- Mn3FeAl4 [P4/mmm], +3% biaxial strain in the (110) plane, other dimensions held: DFT (PBEsol) average nearest-neighbor distance 2.523 angstrom, shortest bond length from Mn to its first coordination sphere 2.575 angstrom
- cubic Mo3Cu [Pm-3n, No. 223]: MACE-MPA-0 (machine-learned potential) (remark: without LO-TO splitting) maximum zone-center phonon frequency (no LO-TO splitting) 201 cm⁻¹
- orthorhombic SiGeO4 [Pnc2, No. 30]: DFT (PBEsol) V/N 8.5 Å3/atom
- orthorhombic TaNbPd4 [Pmmm, No. 47]: DFT (PBEsol) enthalpy of formation -0.47 eV per atom
- monoclinic Mo2SSe2Te [Pm, No. 6], +2% biaxial strain in (001), no Poisson relaxation: LDA (VWN) computed lowest direct bandgap 1.264 eV
- monoclinic PbTiO3 [P21/m, No. 11], +3% isotropic strain within the (100) plane: r²SCAN+SOC total energy per atom referenced to zero strain 8.504 meV atom⁻¹, average in-plane normal stress (+ tensile, − compressive) 2.910 GPa
- monoclinic Sc2Te2Se [Cc, No. 9]: PET-OMat-S (machine-learned potential) lowest zone-centre optic mode frequency (negative when imaginary) 52.99 cm⁻¹
- cubic VFeCoGa [F-43m, No. 216], +1.6% isotropic strain within the (001) plane: N12 lowest zone-centre optic mode frequency (negative when imaginary) 198.4 cm⁻¹
- cubic V6RhPd [Pm-3, No. 200]: SevenNet-0 (machine-learned potential) V/N 13.8 Å3/atom
- Fr2CdTe2 [Ibam]: DD-PBE0 computed lowest direct bandgap 2.888 eV
- orthorhombic GaSbNAs [Pmn21, No. 31]: DFT (r2SCAN) direction-averaged hole mass mh (harmonic mean) 0.528 mₑ
- SrCuLaSe3 [P21/m]: DFT (PBEsol) (remark: doubtful) static relative permittivity 14.9
- rhombohedral InAl3N4 [R3m, No. 160]: hybrid DFT (HSE06) computed band gap 2.47 eV
- orthorhombic In3AlAs3Sb [Pmm2, No. 25], at 2 gigapascals: DFT (r2SCAN) V/N 27.5 Å3/atom
- tetragonal K2InGaS4 [I-4, No. 82]: DFT (PBEsol) V/N 26.5 Å3/atom
- orthorhombic TiSnO4 [Cmmm, No. 65]: HLE17 computed band gap 1.87 eV
- MgSnP2 [I-42d], +3.6% uniaxial strain along [110]: DFT (r2SCAN) mean strain normal to the load axis -1.122 %
- orthorhombic TaWMo2P4 [Fmm2, No. 42]: DFT (PBEsol) bulk modulus 236 GPa
- tetragonal MgSc3Ru2 [P4/mmm, No. 123]: vdW-DF-cx near-Fermi-level density of states (DOS, window half-width ≈ 0.2 eV) 0.628 states/eV per atom
- Ba4Y3LuO10 [Cm]: B3LYP+SOC V/N 18.9 Å3/atom
- orthorhombic Ti3Pb [Cmcm, No. 63]: SevenNet-0 (machine-learned potential) (remark: doubtful) lowest zone-centre optic mode frequency (negative when imaginary) 60.44 cm⁻¹
- trigonal ScAl3N4 [P3m1, No. 156]: DFT (r2SCAN) unit-cell parameter a 3.195 angstrom, c 10.28 angstrom, mass per unit volume 3.323 g/cc, average nearest-neighbor distance 1.912 angstrom, shortest bond length from N to its first coordination sphere 1.882 angstrom, longest N–neighbour distance in the first coordination sphere 2.163 angstrom
- rhombohedral Ga5As2Sb3 [R-3m, No. 166]: MACE-MPA-0 (machine-learned potential) V/N 21.9 Å3/atom
- trigonal Re3S5Se [P3m1, No. 156]: r²SCAN+D3(BJ) (remark: without LO-TO splitting) maximum zone-center phonon frequency (no LO-TO splitting) 395 cm⁻¹